DFT results

According to transition-state theory on r2SCAN+rVV10 (no better than guessing on published processes), the initial uptake of tricarbonyl(trimethylenemethane)ruthenium after the inhibitor butanal (100 Pa; a layer with a one-molecule gap in each cell wherever it stays) on bare Ru(0001) versus hydroxylated monoclinic ZrO2(-111), with 4.5 bridging OH per nm² (precursor at 10 Pa) (remark: this method missed its lab check on sticking probabilities; first steps on ideal surfaces, not a film's selectivity; the limits are for a further step that takes 1 s or no time; this approach missed its lab check on selectivity; uptake on Ru(0001) is rough; uptake on ZrO2 is rough) has a lower bound on log10 of the ratio of uptake rates, Ru(0001) to ZrO2, at 150 °C of 6.8, a lower bound on log10 of the ratio of uptake rates, Ru(0001) to ZrO2, at 250 °C of 4.8, a lower bound on log10 of the ratio of uptake rates, Ru(0001) to ZrO2, at 350 °C of 4.3, an upper limit of log10 of the uptake rate on Ru(0001) over that on ZrO2 at 150 °C of 11.2, an upper limit of log10 of the uptake rate on Ru(0001) over that on ZrO2 at 250 °C of 11.5 and an upper limit of log10 of the uptake rate on Ru(0001) over that on ZrO2 at 350 °C of 9.9.